DFT results

[r2SCAN meta-GGA] 4H-CSi, substitutional vanadium on the silicon site adjacent to substitutional germanium on the silicon site, 4H, q = +1, Si site with 4 C at 1.89–1.90 Å and Si site with 4 C at 1.88–1.89 Å (remark: such values missed their lab check): initial-state ΔEB(Si 2p) w.r.t. perfect crystal (avg. of 2 atoms at r = 4.1 Å from defect center, lower-valued of 2 site types at this r) = 0.26 eV, initial-state Si 2p core-level binding energy shift relative to the pristine crystal, averaged over 2 atoms at 4.1 Å from the defect center (higher value of 2 inequivalent site types at that distance) = 0.48 eV, defect-induced change in the 1s binding energy of one carbon atom 4.5 Å from the center of the defect (initial-state model, relative to the perfect crystal) = 0.47 eV, defect-induced change in the 2p binding energy of one silicon atom 4.6 Å from the center of the defect (initial-state model, relative to the perfect crystal) = 0.47 eV